## Ti3Ge(110)/La2SiO5(100)
r²SCAN+rVV10 results
remark: this method failed a lab check: work of separation
work of separation: 1.57 J/m2

## P63/mmc InGaO3(10-10) on Pnma SrGd2O4(100)
r²SCAN+rVV10 results
work of separation: 2.36 J/m2
minimum interfacial distance: 1.91 Å
potential step due to the interface dipole: 1.90 eV

## LaPt2(100)/AlInAs2(100) [zincblende (110)]
r²SCAN+rVV10 results
remark: this method failed a lab check: work of separation
work of separation: 1.87 J/m2

## YF3(101)/Ag2BaSnSe4(001)
r²SCAN+rVV10 results
work of separation: 0.41 J/m2
minimum interfacial distance: 2.52 Å
potential step due to the interface dipole: -0.50 eV

## AlN(10-10)/Al4CO4(110)
r²SCAN+rVV10 results
work of separation: 1.70 J/m2
minimum interfacial distance: 1.85 Å
potential step due to the interface dipole: -0.57 eV

## tetragonal HfO2(001)/ZnO(10-10)
r²SCAN+rVV10 results
work of separation: 1.87 J/m2
minimum interfacial distance: 1.95 Å
potential step due to the interface dipole: 0.82 eV

## YScO3(110)/SrCu2O2(100)
r²SCAN+rVV10 results
work of separation: 1.57 J/m2
minimum interfacial distance: 1.88 Å
potential step due to the interface dipole: -0.60 eV

## cubic ZnS(110)/V2Se9(110)
r²SCAN+rVV10 results
work of separation: 0.34 J/m2
minimum interfacial distance: 2.41 Å
potential step due to the interface dipole: 0.41 eV

## Pnma MoO3(100) on Fm-3m K2O(111)
r²SCAN+rVV10 results
work of separation: 0.94 J/m2
minimum interfacial distance: 2.66 Å
potential step due to the interface dipole: 4.44 eV

## Ia-3 Lu2O3(100) on P21/c La2SiO5(100)
r²SCAN+rVV10 results
work of separation: 2.38 J/m2
minimum interfacial distance: 2.21 Å
potential step due to the interface dipole: 2.51 eV

## P63/mmc Zr(0001) on P63mc MoN(11-20)
r²SCAN+rVV10 results
work of separation: 4.60 J/m2
minimum interfacial distance: 2.09 Å
Φ(Zr) − Φ(MoN): 0.22 eV

## RuAl(100)/InGaO3(11-20)
r²SCAN+rVV10 results
remark: this method failed a lab check: work of separation
work of separation: 2.73 J/m2

## BaNiF6(11-20)/MgF2(100)
r²SCAN+rVV10 results
work of separation: 0.39 J/m2
minimum interfacial distance: 2.19 Å
potential step due to the interface dipole: -0.77 eV

## BaPd(010)/CaMg2Bi2(10-11)
r²SCAN+rVV10 results
remark: this method failed a lab check: work of separation
work of separation: 0.79 J/m2

## Rh(100)/BaHfN2(001)
r²SCAN+rVV10 results
remark: this method failed a lab check: work of separation
work of separation: 1.52 J/m2

## P63/mmc Ta2GaC(0001) on Immm CsS(011)
r²SCAN+rVV10 results
remark: this method failed a lab check: work of separation
work of separation: 1.92 J/m2

## Cs2PtC2(11-20)/GeAsSe(001)
r²SCAN+rVV10 results
work of separation: 0.52 J/m2
minimum interfacial distance: 2.57 Å
potential step due to the interface dipole: -2.12 eV

## PdGa(110)/Ti3AlN(110)
r²SCAN+rVV10 results
work of separation: 4.28 J/m2
minimum interfacial distance: 2.52 Å
Φ(PdGa) − Φ(Ti3AlN): 1.33 eV

## K(110)/YF3(010)
r²SCAN+rVV10 results
remark: this method failed a lab check: work of separation
work of separation: 0.24 J/m2

## Sn(100)/InN(11-20)
r²SCAN+rVV10 results
remark: this method failed a lab check: work of separation
work of separation: 1.60 J/m2

## VH2(111)/HfS2(0001)
r²SCAN+rVV10 results
remark: this method failed a lab check: work of separation
work of separation: 0.47 J/m2

## δ-NbN(100)/Ni3Si(100)
r²SCAN+rVV10 results
work of separation: 3.34 J/m2
minimum interfacial distance: 2.05 Å
Φ(NbN) − Φ(Ni3Si): -1.98 eV

## VN(110)/Cu(111) interface
r²SCAN+rVV10 results
work of separation: 2.67 J/m2
work of adhesion (capped at twice the metal surface energy): 2.67 J/m2
angle of contact: 64 °
vertical distance across the interface: 2.02 Å

## TiAlN2(001) [rock salt (100)]/LiC(101)
r²SCAN+rVV10 results
remark: this method failed a lab check: work of separation
work of separation: 0.80 J/m2

## Ni2Si(100)/Ba(110) interface
r²SCAN+rVV10 results
work of separation: 2.23 J/m2
work of adhesion (capped at twice the metal surface energy): 0.80 J/m2
angle of contact: 0 °
vertical distance across the interface: 2.08 Å

## SnO2(101)/Ni(001) interface
r²SCAN+rVV10 results
remark: this method failed a lab check: a work of adhesion's change between two substrates
work of separation: 2.49 J/m2
work of adhesion (capped at twice the metal surface energy): 2.49 J/m2
angle of contact: 98 °

## Pd(111) on KCl(001) (rock salt structure)
r²SCAN+rVV10 results
remark: this method failed a lab check: a work of adhesion's change between two substrates
work of separation: 0.55 J/m2
work of adhesion (capped at twice the metal surface energy): 0.55 J/m2
angle of contact: 135 °

## tetragonal PbTiO3(210)/Ba2PbO4(001)
r²SCAN+rVV10 results
work of separation: 1.74 J/m2
minimum interfacial distance: 1.85 Å
potential step due to the interface dipole: 2.49 eV

## ZnGeN2(010)/BaCO3(101)
r²SCAN+rVV10 results
work of separation: 0.79 J/m2
minimum interfacial distance: 1.95 Å
potential step due to the interface dipole: 2.19 eV

## PtAl(100)/c-BN(110)
r²SCAN+rVV10 results
remark: this method failed a lab check: work of separation
work of separation: 1.21 J/m2

## P42/mnm GeO2(110) on Fdd2 Ba3P4(110)
r²SCAN+rVV10 results
work of separation: 1.10 J/m2
minimum interfacial distance: 2.59 Å

## Ti-terminated Ti2GaC(0001)/Cr(110) interface
r²SCAN+rVV10 results
work of separation: 4.29 J/m2
work of adhesion (capped at twice the metal surface energy): 4.29 J/m2
vertical distance across the interface: 2.42 Å